Na2Ti3O7 (P21/m), on the r2SCAN structure by r2SCAN0 -> calculated minimum direct band gap 5.92 eV [experimental value: optical gap 3.7 eV (pristine, undoped, UV-vis diffuse reflectance)]
t-ZrO₂ by PBE0 -> calculated minimum direct band gap 6.59 eV [experimental value: ZrO2 (tetragonal, P42/nmc): smallest direct gap 5.87 eV (film, nanostructure, 5 nm layers in Al2O3 nanolaminate, Al2O3 absorption subtracted, optical transmission and reflection)]